Computed values

Calculations on ZrSnO<sub>4</sub> [P2/c] with HSE06 yield a calculated bandgap of 5.30 eV.
With HSE06, we obtain for Al4SnO7 [C2/c] a calculated bandgap of 4.03 eV.
Calculations on ordered Sc<sub>1.5</sub>Ga<sub>0.5</sub>N [P6<sub>3</sub>/mmc] with HSE06 yield a calculated bandgap of 0.00 eV.
Calculations on La3IrGe2 [Pnma] with r²SCAN yield a calculated bandgap of 0.00 eV.